Calculated properties

a-InGaZnO4 (cooling rate 3 K/ps), O atom (neighbours Ga at 1.87 Å (which has 4 O), Ga at 1.91 Å (5 O), Zn at 2.15 Å (4 O), Zn at 2.24 Å (3 O); 3.17 Å from the defect) at an O vacancy (charge 0; the missing O was bonded to 1 Ga and 3 Zn; nearest metals Ga at 1.6 Å, Zn at 1.8 Å, Zn at 1.8 Å, Zn at 3.1 Å and Ga at 3.4 Å) / LAK ΔSCF on r2SCAN geometries (remark: not checked against measurements; a learned potential made the glass) / core-level O 1s binding-energy shift (relative to its element's mean in the defect-free film) 1.00 eV